When orthorhombic HfTi₂GeO₈ (space group Cmm2, no. 35) is calculated with r²SCAN, the lattice constant a is 6.484 Å, the lattice constant b is 6.556 Å, the lattice constant c is 6.024 Å, the density is 6.158 g/cm³ and the mean distance to the nearest neighbour is 1.932 Å.

When monoclinic SnPtS₂Te₂ (space group P2/m, no. 10) (-2.4% uniaxial strain along [100]) is calculated with r2SCAN+D3(BJ), the lattice constant a is 6.003 Å, the lattice constant b is 3.868 Å, the lattice constant c is 6.587 Å, the density is 6.913 g/cm³, the mean distance to the nearest neighbour is 2.534 Å and the shortest distance from Te to its first shell of neighbours is 2.687 Å.

We ran r²SCAN on rhombohedral Cd₃Zn₂Se₂Te₃ (space group R3m, no. 160) and found that its lattice constant a is 4.388 Å, its lattice constant c is 53.86 Å, its density is 5.595 g/cm³ and its mean distance to the nearest neighbour is 2.630 Å.

When rhombohedral Na₂CaGeCl₆ (space group R3, no. 146) is calculated with r²SCAN, the lattice constant a is 6.927 Å, the lattice constant c is 18.55 Å, the density is 2.400 g/cm³, the mean distance to the nearest neighbour is 2.702 Å, the shortest distance from Ge to its first shell of neighbours is 2.680 Å and the longest distance from Ge to its first shell of neighbours is 2.694 Å.